{"formula": "LaBiFe2O6", "sg": "#31", "xc": "r²SCAN", "magnetic moment per atom [μB per atom]": 1.00}
{"formula": "LiLu2RuO6", "sg": "#12", "xc": "r²SCAN", "magnetic moment per atom [μB per atom]": 0.30}
{"formula": "ReCl4", "sg": "#65", "xc": "BEEF-vdW", "magnetic moment per atom [μB per atom]": 0.00}
{"formula": "SmCoGa", "sg": "#129", "xc": "PBEsol", "magnetic moment per atom [μB per atom]": 1.99}
{"formula": "Cs2CrBr6", "sg": "#225", "case": "uniaxial [110] strain of +3%, laterally clamped", "xc": "r²SCAN", "magnetic moment per atom [μB per atom]": 0.26}
{"formula": "CoPt6In", "sg": "#123", "xc": "PBEsol", "remark": "not the ground state", "magnetic moment per atom [μB per atom]": 0.41}
{"formula": "HoKSe2", "sg": "#166", "case": "cell parameters taken from HoTlSe2", "xc": "PBEsol", "magnetic moment per atom [μB per atom]": 1.00}
{"formula": "Fe4Ni3Mn", "sg": "#47", "xc": "r²SCAN", "magnetic moment per atom [μB per atom]": 2.14}
{"formula": "NpSO5", "case": "sheet, +3.6% biaxial strain in its plane", "xc": "HSE06", "magnetic moment per atom [μB per atom]": 0.14}
{"formula": "Pt4Ni5", "sg": "I4/mmm", "case": "+1.6% biaxial strain in the (001) plane", "xc": "PBEsol", "magnetic moment per atom [μB per atom]": 0.49}
{"formula": "CuMn2Al3", "sg": "#123", "xc": "PBEsol", "magnetic moment per atom [μB per atom]": 0.70}
{"formula": "MnFe8Pt3", "sg": "#10", "xc": "OFR2", "remark": "not the ground state", "magnetic moment per atom [μB per atom]": 2.16}
{"formula": "LaIrCoO6", "sg": "P312", "case": "at 4 GPa", "xc": "optB88-vdW", "magnetic moment per atom [μB per atom]": 0.27}
{"formula": "TiRhCoTl", "sg": "#119", "case": "cell parameters taken from TiRhCoCd", "xc": "r²SCAN", "magnetic moment per atom [μB per atom]": 0.27}
{"formula": "BaRuO4", "sg": "#141", "case": "cell parameters taken from CaRuO4", "xc": "r²SCAN", "magnetic moment per atom [μB per atom]": 0.00}
{"formula": "Mn3NiAl4", "sg": "C2/m", "xc": "SCAN+rVV10", "magnetic moment per atom [μB per atom]": 1.16}
{"formula": "NiO", "sg": "#225", "case": "(001) biaxial strain, ε = +1.6%", "xc": "WC", "remark": "not the ground state", "magnetic moment per atom [μB per atom]": 0.83}
{"formula": "Zr2TiVS8", "sg": "P-3m1", "xc": "r2SCANh", "magnetic moment per atom [μB per atom]": 0.08}
{"formula": "MnMoAs2", "sg": "#31", "case": "UUDD spin arrangement", "xc": "r²SCAN", "magnetic moment per atom [μB per atom]": 0.00}
{"formula": "C12H10CuN12", "sg": "#2", "case": "(001) biaxial strain, ε = +1.5%", "xc": "LDA", "magnetic moment per atom [μB per atom]": 0.03}
{"formula": "La3TiAl2O9", "sg": "#164", "case": "(11-20) in-plane biaxial strain of +3%, no out-of-plane cell relaxation", "xc": "r²SCAN", "magnetic moment per atom [μB per atom]": 0.07}
{"formula": "Mn4CuAgGa2", "sg": "#6", "case": "cell parameters taken from V4CuAgGa2", "xc": "HSE06", "magnetic moment per atom [μB per atom]": 1.98}
{"formula": "Fe2Pt3Ni2", "sg": "#8", "case": "(010) biaxial strain, ε = -3%", "xc": "PBEsol", "magnetic moment per atom [μB per atom]": 1.12}
{"formula": "FeNi4Zn3", "sg": "P4/mmm", "case": "+2% biaxial strain in the (001) plane", "xc": "r²SCAN", "magnetic moment per atom [μB per atom]": 0.49}